Calculated properties

Q: What does DFT-r2SCAN give for AgPt3Ti2 [#123]?
A: The density is 13.79 g/cm³, the energy above competing phases is 109 meV/atom, the cohesive energy is 5.62 eV/atom and the states at Fermi level is 0.62 per eV per atom.